Q: What does GGA-PBE give for DyRu2Si2 (space group #139)?
A: The shear modulus of elasticity is 79.5 GPa and the Young modulus is 203 GPa.

Task: estimate the r2SCAN meta-GGA result for Y3MgCo4 (space group Pmm2).
Answer: maximum magnetic moment on an individual atom 1.88 μB, magnetisation μ0M 0.44 T, abs((N_↑ − N_↓)/(N_↑ + N_↓)) at EF 12 % and energy of the lowest non-ferromagnetic order relative to the ferromagnetic state 14 meV per magnetic atom

Task: estimate the r2SCAN+U result for InVCl2F2 (space group #123).
Answer: mass density 3.64 g cm⁻³ and energy relative to competing phases 66 meV atom⁻¹

Q: What does r2SCAN meta-GGA give for ZnIn9 (space group C2/m) (no spin)?
A: The volume per atom is 25 A^3/atom.

Q: What does GGA-PBE give for Cs4Au3Cl (space group #229)?
A: The volume per atom is 41 A^3/atom.

Task: estimate the r2SCAN meta-GGA result for ordered K1.5Na0.5S (space group #72).
Answer: volume per atom 31 A^3/atom

Task: estimate the r2SCAN+rVV10 result for ordered Ta0.5Nb0.5S2 (space group #187).
Answer: mass density 5.70 g cm⁻³, energy relative to competing phases -3 meV atom⁻¹ and density of states at the Fermi level 0.15 per eV per atom

Q: What does r2SCAN meta-GGA give for YbAlSi (space group #187)?
A: The formation energy is -0.5 eV atom⁻¹.

Q: What does r2SCAN meta-GGA give for Cs2TlF5 (space group C2/m)?
A: The calculated Eg is 4.0 eV.

Task: estimate the r2SCAN meta-GGA result for BaCd2Zn2 (space group #139).
Answer: formation energy -0.2 eV atom⁻¹

Q: What does r2SCAN+rVV10 give for BaCu2TiS4 (space group #3) (remark: the crystal is unstable)?
A: The −ΔE_rxn for O2 uptake is 5.81 eV per molecule.

Task: estimate the r2SCAN meta-GGA result for Pb3Sb4O13 (space group #160).
Answer: net magnetization 0.0 Bohr magnetons per atom

Task: estimate the HSE06 hybrid DFT result for PbLu2O4 (space group #63).
Answer: formation energy -2.8 eV atom⁻¹

Task: estimate the HSE06 hybrid DFT result for RbS (space group #71).
Answer: calculated Eg 2.8 eV

Task: estimate the r2SCAN+U+V (U and V by linear response) result for FeMoCl6 (space group P-31c) (element: Mo).
Answer: largest atomic magnetic moment from r²SCAN+U+V 4.11 μB

Task: estimate the r2SCAN meta-GGA result for KBaMnFeS4 (space group C2).
Answer: maximum magnetic moment on an individual atom 3.62 μB, magnetisation μ0M 0.00 T and energy of the lowest non-ferromagnetic order relative to the ferromagnetic state -526.8 meV per magnetic atom

Q: What does r2SCAN meta-GGA give for LiMn2N2 (space group #7)?
A: The formation energy is -0.5 eV atom⁻¹.

Task: estimate the r2SCAN meta-GGA result for HfCo4Si2 (space group #136).
Answer: formation energy -0.5 eV atom⁻¹

Experiment gives CoTiO3 (R-3) a density of 4.986 g/cm³ (ilmenite type, 298 K, X-ray diffraction).
Q: What does r2SCAN+rVV10 give for ilmenite cobalt(II) titanate?
A: The mass density is 5.09 g cm⁻³, the energy relative to competing phases is 6 meV atom⁻¹ and the cohesive energy per atom is 6.21 eV atom⁻¹.

Task: estimate the r2SCAN meta-GGA result for LiCuMgF6 (space group #163).
Answer: maximum magnetic moment on an individual atom 1.25 μB, magnetisation μ0M 0.00 T and energy of the lowest non-ferromagnetic order relative to the ferromagnetic state -6 meV per magnetic atom

Task: estimate the r2SCAN+rVV10 result for NiPS3 (space group C2/m).
Answer: mass density 3.33 g cm⁻³, energy relative to competing phases -64 meV atom⁻¹ and cohesive energy per atom 3.96 eV atom⁻¹

Q: What does r2SCAN+rVV10 give for Rb3As (rubidium arsenide) (space group #194)?
A: The bulk modulus B0 is 13 GPa.

Task: estimate the r2SCAN meta-GGA result for AcSCl (space group #129).
Answer: volume per atom 30 A^3/atom

Q: What does r2SCAN meta-GGA give for Li7Mo4N8 (space group #166)?
A: The volume per atom is 9 A^3/atom.